| Formula | Symmetry | Theory | Calculated band gap [eV] |
|---|---|---|---|
| Cu$_{3}$PS$_{4}$ (copper thiophosphate) | I$\bar{4}$2m, no. 121 | HSE06 | 2.22 |